| Crystal | System | Method | Remark | Result |
|---|---|---|---|---|
| Pca2_1 ZrO2 (010) slab in vacuum (6 cation layers) | polarization along c, HCl adsorbed on both sides, 1 per side per 27 Å² surface cell | r²SCAN+rVV10 | not checked against measurements | layer-resolved ECoN averaged over both slab faces, cation layer 1 from the surface 6.3; layer-resolved ECoN averaged over both slab faces, cation layer 2 from the surface 6.8; layer-resolved ECoN averaged over both slab faces, cation layer 3 from the surface 6.8 |
| a free-standing (111) film of 5 cation layers cut from polar orthorhombic (Pca21) HfO2 | polar axis c, at +1.5% biaxial strain, with 1 × (OH⁻ added on the positive face and H⁺ added on the negative face) per 46 Å² cell | r²SCAN+rVV10 | not checked against measurements | effective CN in cation plane 1, counted from the surface toward which the polarization points 5.9; effective CN in cation plane 2, counted from the surface toward which the polarization points 6.7; effective CN in cation plane 3, counted from the surface toward which the polarization points 6.8; effective CN in cation plane 4, counted from the surface toward which the polarization points 6.7; effective CN in cation plane 5, counted from the surface toward which the polarization points 5.8 |
| a free-standing (011) film of 8 cation layers cut from polar orthorhombic (Pca21) Hf0.5Zr0.5O2 | polar axis c, Hf and Zr in alternate planes, with 1 × (Cl⁻ added on the positive face and H⁺ added on the negative face) per 37 Å² cell | r²SCAN+rVV10 | not checked against measurements | effective CN in cation plane 1, counted from the surface toward which the polarization points 5.5; effective CN in cation plane 2, counted from the surface toward which the polarization points 6.5; effective CN in cation plane 3, counted from the surface toward which the polarization points 6.8; effective CN in cation plane 4, counted from the surface toward which the polarization points 6.7; effective CN in cation plane 5, counted from the surface toward which the polarization points 6.7; effective CN in cation plane 6, counted from the surface toward which the polarization points 6.7 |